Simulation summary

- orthorhombic Fe$_{2}$PtPd (No. 25), opposite spins on successive (010) layers: PBEsol magnetization M 0.13 μ_B/atom
- monoclinic HfZr$_{2}$CrN$_{4}$ (No. 12): SCAN magnetization M 0.28 μ_B/atom
- hexagonal TiClF (No. 194): HSE06 magnetization M 0.35 μ_B/atom
- orthorhombic Zn$_{2}$CrGe$_{2}$ (No. 44): PBE magnetization M 0.36 μ_B/atom